Formula, Case, Method, Remark, Absolute vacuum-level difference between the two surfaces [eV]
isolated slab with 6 metal-atom layers built from bulk P21/c HfO2 in the (010) orientation, after adsorption of 2 H2O per 26 Å² on each of the two surfaces, r2SCAN on r2SCAN+rVV10 geometries, not checked against measurements; sensitive to the arrangement of H, 0.00